First-principles data

Within DFT (r2SCAN), F6KRhSr (P312, #149) ((11-20) biaxial strain, ε = +0.5%) is found to have a volume of 16.6 Å³/atom.
Within DFT-PBEsol, BeCu2GeSe4 (I-42m, #121) is found to have a volume of 20.0 Å³/atom.
Ba2HFBr2 (P-4m2) was studied in DFT (r2SCAN), where its volume equals 25.4 Å³/atom.
Within SCAN+rVV10, lanthanum yttrium oxide (Imma, #74) is found to have a volume of 15.3 Å³/atom.